DFT results

Compound; Symmetry; Case; Theory; Result; expt.
wurtzite AlP; -; +1% uniaxial strain along [11-20]; PET-OMat-S (machine-learned potential); "strain-induced change in total energy 0.809 meV per atom; σ (uniaxial, tension positive) 1.226 GPa"; -
GaAlAs2; P3m1; -; GFN1-xTB (tight binding); volume 22.8 A^3/atom; -
TiO2-II; Pbcn; +1% uniaxial strain along [001]; LDA; "hole conductivity effective mass (directional harmonic mean) 1.380 mₑ; strain-induced change in total energy 0.788 meV per atom; σ (uniaxial, tension positive) 2.781 GPa"; unstrained TiO2 (anatase, I41/amd): hole mass = 0.8 m_e
Pt9Al2Ge; P-3m1; -; WC; DOS near E_F (about ±0.4 eV) 0.469 states/eV per atom; -
hexagonal Al2SeS; P-6m2; -; PET-MAD-S 1.6+D3(BJ) (machine-learned potential); single-crystal elastic constant C44 12.62 GPa; -
half-Heusler TiCoAs; F-43m; -; LDA; electron effective mass 1.02 mₑ; -
monoclinic MnPt2CoB2; Cm; +3.6% biaxial strain in the (001) plane; SevenNet-l3i5 (machine-learned potential); volume 11.5 A^3/atom; -
Bi3SbTe6; -; sheet, +3% biaxial strain in its plane; PBE+D3; hole conductivity effective mass (directional harmonic mean) 0.499 mₑ; -